SevenNet-l3i5 (machine-learned potential) predicts that Li$_{2}$AlGaI$_{8}$ (C2, monoclinic) (uniaxially strained by +0.75% along [001]) has a V/N of 44.7 Å3/atom. LDA gives Ta3W2Ru (P3m1) a V/N of 15.8 Å3/atom. MACE-MPA-0 (machine-learned potential) predicts that RuPt$_{5}$Al$_{6}$ (C2/m, monoclinic) has a V/N of 14.4 Å3/atom. MACE-MPA-0 (machine-learned potential) predicts that La4Pd3O8 (I4/mmm) (+1.6% biaxial strain in the (001) plane) has a V/N of 15.3 Å3/atom.